Cu4In3Bi (Pmm2) by MACE-MPA-0 (machine-learned potential) => bulk modulus 62 GPa
Hf4PtSe6Te4 (P3m1) by rVV10 => bulk modulus 33 GPa
YbAgGe (P-62m) by DFT-r2SCAN => bulk modulus 76 GPa
Ta5VN10 (Amm2) by MACE-MPA-0 (machine-learned potential) => bulk modulus 226 GPa
Ba4SbTe2Br (I4/mmm) by DFT-PBEsol => bulk modulus 29 GPa
Ba4SeTe3 (Cmmm) by AM05 => bulk modulus 33 GPa
VNiGa (P-6m2) by DFT-PBEsol => bulk modulus 184 GPa
Y2IrSi2 (P4/mbm) by SevenNet-0 (machine-learned potential) (remark: doubtful: the cell is unstable against strain in DFT) => bulk modulus 138 GPa
PbSnPo2 (R-3m) by DFT-PBEsol => bulk modulus 43 GPa
Cs2AgPbBrCl5 (I4) by DFT-r2SCAN => bulk modulus 30 GPa
Ba2SbSnP (P21/m) by PET-OMat-S (machine-learned potential) (remark: doubtful: it relaxed to a cell whose proportions differ from the given one's by over 8%) => bulk modulus 25 GPa
MgZn3Se3Te (P3m1) by DFT-PBEsol => bulk modulus 55 GPa
PtCu6 (R-3) by MEAM (force field) => bulk modulus 152 GPa
TiRu2Ni3Al4 (P4mm) by DFT-PBEsol => bulk modulus 189 GPa
Sc2ZrO (P63/mmc) by DFT-PBEsol => bulk modulus 107 GPa
YAgSi (Pnma) by PET-MAD-S 1.6 (machine-learned potential) => bulk modulus 91 GPa
Zn4Si4Bi6SbP (P1) by PET-OMat-S+D3(BJ) (machine-learned potential) => bulk modulus 49 GPa
Co3Pt4Ni2 (C2/m) by DFT-PBEsol => bulk modulus 252 GPa
Mn4AlZn3 (Im-3m) by DFT-PBEsol => bulk modulus 146 GPa
BaScIrO6 (P312) by SevenNet-l3i5 (machine-learned potential) => bulk modulus 67 GPa
Tl4CdHgSe4 (P2/m) by DFT-r2SCAN => bulk modulus 16 GPa
InPd4Bi2Sb (Imm2) by DFT-PBEsol => bulk modulus 111 GPa
Sc4P3N (Pm-3m) by PET-OMat-S (machine-learned potential) => bulk modulus 111 GPa
Sn2InSbSe5 (Cmc21) by r²SCAN+rVV10 => bulk modulus 28 GPa